{"compound": "aqueous reaction HOCl + H16Si10 (SMILES [SiH2]1[SiH]2[SiH2][SiH]3[SiH2][SiH]1[SiH2][SiH]([SiH2]2)[SiH2]3) → HCl + H16OSi10 (SMILES O1[SiH2][SiH]2[SiH2][SiH]3[SiH2][SiH]1[SiH2][SiH]([SiH2]2)[SiH2]3)", "system": "solutes in molecular (undissociated) form, 1 M in pure water, implicit solvation only", "method": "ωB97M-V/SMD//B3LYP-D4", "remark": "checked against only a few measurements", "Gibbs free energy of reaction at 25 °C [kJ/mol]": -378.6, "ΔE_rxn (electronic) [kJ/mol]": -382.5}